ZnBr2 (space group I-42d) by DD-r2SCANH => computed minimum vertical band gap 5.868 eV